Computed values

wurtzite ZnO, K on Zn's site, charge 0, spin 1/2, about Cs symmetry, nucleus: Zn with 4 O at 1.95 to 1.98 Å, 4.67 Å from the atom with the most spin, mean of 2 alike / PBEsol on HSE06 geometries (remark: another electronic state than HSE06's; the sign means little, as η is near 1) / quadrupole coupling eQVzz/h of ⁶⁷Zn: -3.56 MHz